{"compound": "Ti2VIr2CuAl2", "space_group": "P-4m2, tetragonal", "method": "DFT-r2SCAN", "intraband plasma frequency [eV]": 2.43, "square root of the mean-square Fermi velocity [×10⁵ m/s]": 3.80, "figure of merit ρ0λ [×10⁻¹⁶ Ω m²]": 35.6, "minimum plasma frequency [eV]": 2.42, "maximum Drude plasma frequency [eV]": 2.44, "resistivity × MFP along the best axis [×10⁻¹⁶ Ω m²]": 34.1}
{"compound": "Nb2MnAl3", "space_group": "P63/mmc", "method": "DFT-r2SCAN", "E_form [eV per atom]": -0.40}
{"compound": "ScCu2Zn9", "space_group": "P6/mmm, hexagonal", "method": "DFT-r2SCAN", "scandium 3d occupation number per atom": 2.3, "occupied Sc 3d band center relative to the Fermi level [eV]": -1.70, "copper 3d occupation number per atom": 9.8, "occupied Cu 3d band center relative to the Fermi level [eV]": -3.55, "zinc 3d occupation number per atom": 10, "occupied Zn 3d band center relative to the Fermi level [eV]": -7.75}
{"compound": "HgCd2In2Br6", "space_group": "P2/m, monoclinic", "method": "r2SCAN+rVV10", "absorptive part of the interband relative permittivity at 0.5 eV": 19, "absorptive part of the interband relative permittivity at 0.75 eV": 12, "absorptive part of the interband relative permittivity at 1 eV": 3.9, "absorptive part of the interband relative permittivity at 1.25 eV": 1.5, "absorptive part of the interband relative permittivity at 1.5 eV": 0.85, "absorptive part of the interband relative permittivity at 2 eV": 0.58}
{"compound": "Ba2PuO2(PO4)2", "space_group": "C2/m", "method": "DFT-r2SCAN", "distance to the convex hull [meV atom⁻¹]": 0.0, "E_coh [eV per atom]": 5.80, "crystallographic density Dx [g/cm3]": 5.26, "DFT+SOC formation energy [eV per atom]": -2.990}
{"compound": "CsNaYCl5", "space_group": "C2/c", "method": "r2SCAN+rVV10", "electron effective mass for density of states calculations [mₑ]": 3.3, "300 K effective density of conduction-band states NC [cm⁻³]": 1.5e+20, "CB1–CB2 separation [eV]": 0.12, "hole mass [mₑ]": 5.9, "hole density-of-states effective mass [mₑ]": 9.2, "Nv at room temperature [cm⁻³]": 7e+20}
{"compound": "Ba8Bi4O3", "space_group": "I4/mmm, tetragonal", "method": "r2SCAN+rVV10", "Bader partial charge averaged over Ba sites [e]": 1.33, "Bader partial charge averaged over Bi sites [e]": -1.56, "Bader partial charge averaged over O sites [e]": -1.46}
{"compound": "Pd2AuGe4", "space_group": "R-3m, rhombohedral", "method": "DFT-r2SCAN", "palladium 4d occupation number per atom": 9.2, "occupied Pd 4d band center relative to the Fermi level [eV]": -4.05, "gold 5d occupation number per atom": 9.5, "occupied Au 5d band center relative to the Fermi level [eV]": -5.22, "germanium 4s occupation number per atom": 1.6, "occupied Ge 4s band center relative to the Fermi level [eV]": -8.48}